Calculated properties

Q: What does LDA give for intermetallic Ti3Mo3Al11Ga (space group Cm, no. 8) (dopants close together) (remark: doubtful: the cells may differ in a second way, such as a distortion that only some of them made, so their differences needn't come from the stated change)?
A: The electronic DOS in a window of about ±0.4 eV centered on the Fermi energy is 0.617 states/eV per atom.

Q: What does WC give for intermetallic TiPt3 (space group Cmmm, no. 65) (at a (110) biaxial strain of -0.5%)?
A: The electronic DOS in a window of about ±0.4 eV centered on the Fermi energy is 0.565 states/eV per atom.

Task: estimate the PBEsol result for Bi replacing Hf (BiHf) (site 3 of 3) in hafnium titanium nitride (HfTiN2) (space group C2, no. 5) (16.7% Bi doping).
Answer: electronic DOS in a window of about ±0.4 eV centered on the Fermi energy 0.408 states/eV per atom

Task: estimate the PBE result for HfTiSe2Te2 (space group P3m1, no. 156).
Answer: electronic DOS in a window of about ±0.4 eV centered on the Fermi energy 0.350 states/eV per atom

Q: What does r²SCAN give for neutral interstitial O (O_i) in TiHfCN (space group R3m, no. 160) (periodic cell with 28 atoms)?
A: The electronic DOS in a window of about ±0.4 eV centered on the Fermi energy is 0.232 states/eV per atom.

Q: What does TPSS give for intermetallic Ba4Bi3 (space group I-43d, no. 220) (remark: doubtful)?
A: The electronic DOS in a window of about ±0.4 eV centered on the Fermi energy is 0.624 states/eV per atom.

Task: estimate the r2SCAN+rVV10 result for Nb4WCN4 (space group P3m1, no. 156).
Answer: electronic DOS in a window of about ±0.4 eV centered on the Fermi energy 0.203 states/eV per atom

Task: estimate the PBE+D3(BJ) result for NbWS3Se (space group P3m1, no. 156) (remark: doubtful).
Answer: electronic DOS in a window of about ±0.4 eV centered on the Fermi energy 0.389 states/eV per atom

Task: estimate the r²SCAN result for 4H-Ag.
Answer: electronic DOS in a window of about ±0.4 eV centered on the Fermi energy 0.260 states/eV per atom and highest Γ-point phonon frequency of the simulation cell 165.8 cm^-1

Task: estimate the LDA result for indium gallium antimonide (InGaSb2) (space group Cm, no. 8).
Answer: electronic DOS in a window of about ±0.4 eV centered on the Fermi energy 0.406 states/eV per atom

Task: estimate the rev-vdW-DF2 result for intermetallic MoRu2Ir2Al4 (space group P3m1, no. 156).
Answer: electronic DOS in a window of about ±0.4 eV centered on the Fermi energy 0.730 states/eV per atom

Q: What does PBEsol give for Pb substituting for Al in L12 YAl3 (space group Pm-3m) (1 in 24)?
A: The electronic DOS in a window of about ±0.4 eV centered on the Fermi energy is 0.335 states/eV per atom.

Task: estimate the rev-vdW-DF2 result for neutral vanadium on the Mo site in molybdenum vanadium sulfide (MoVS4) (space group P-6m2, no. 187) (periodic cell with 24 atoms).
Answer: electronic DOS in a window of about ±0.4 eV centered on the Fermi energy 0.443 states/eV per atom, spin polarization near the Fermi level -14.33 %, total spin magnetic moment of the cell 3.054 μ_B and largest single-site spin moment (m_max) 0.705 μ_B

Task: estimate the GFN1-xTB (tight binding) result for Si5C7 (space group Cm, no. 8).
Answer: electronic DOS in a window of about ±0.4 eV centered on the Fermi energy 0.146 states/eV per atom

Q: What does PBEsol give for O replacing N (ON) in tantalum molybdenum nitride (TaMoN2) (space group P6_3/mmc, no. 194) (1/16 substitution)?
A: The electronic DOS in a window of about ±0.4 eV centered on the Fermi energy is 0.276 states/eV per atom.

Task: estimate the PBEsol result for Ta2Si3C5 (space group I-4m2, no. 119).
Answer: electronic DOS in a window of about ±0.4 eV centered on the Fermi energy 0.397 states/eV per atom

Task: estimate the revPBE result for W substituting for Ta in TaMoC2 (space group Imm2) (25% W).
Answer: electronic DOS in a window of about ±0.4 eV centered on the Fermi energy 0.456 states/eV per atom

Task: estimate the PBE+D3 result for neutral interstitial Sn (Sn_i) in α-SnO (space group P4/nmm, no. 129) (periodic cell with 32 atoms).
Answer: electronic DOS in a window of about ±0.4 eV centered on the Fermi energy 0.163 states/eV per atom

Q: What does r²SCAN give for O replacing H (OH) in fluorite-type ScH2 (space group Fm-3m, no. 225) (12.5% O doping)?
A: The electronic DOS in a window of about ±0.4 eV centered on the Fermi energy is 0.310 states/eV per atom.

Q: What does r²SCAN give for the neutral Cu vacancy (VCu) in spinel CuCr2Se4 (periodic cell with 28 atoms)?
A: The electronic DOS in a window of about ±0.4 eV centered on the Fermi energy is 0.330 states/eV per atom, the spin polarization near the Fermi level is 47.66 %, the total spin magnetic moment of the cell is 20.31 μ_B and the largest single-site spin moment (m_max) is 2.717 μ_B.

Task: estimate the PBEsol result for lithium iron nitride (Li3FeN2) (space group C2/c, no. 15).
Answer: electronic DOS in a window of about ±0.4 eV centered on the Fermi energy 0.378 states/eV per atom, spin polarization near the Fermi level -29.82 % and largest single-site spin moment (m_max) 0.567 μ_B

Q: What does PBEsol give for Cd replacing Ag (CdAg) in intermetallic Ta6AuAg (space group Pm-3, no. 200) (1/4 substitution) (remark: doubtful)?
A: The electronic DOS in a window of about ±0.4 eV centered on the Fermi energy is 1.104 states/eV per atom.

Q: What does r²SCAN give for Sb2AsPF (space group C2/m)?
A: The electronic DOS in a window of about ±0.4 eV centered on the Fermi energy is 0.133 states/eV per atom.

Q: What does PBE give for Bi substituting for Pb in PbGe (space group F-43m) (12.5% Bi)?
A: The electronic DOS in a window of about ±0.4 eV centered on the Fermi energy is 0.239 states/eV per atom.